Calculated properties

With BLYP, we obtain for the (110) BMg3N3 surface (P4/mmm) (8.7 Å thick film) (remark: doubtful: it includes the strain energy of another functional's geometry) a specific surface energy of 0.47 J m-2.
Calculations on the (010) surface of Hg2InSe (C2/m) (10.2 Å film) with DFT (PBEsol) yield a specific surface energy of 0.32 J m-2.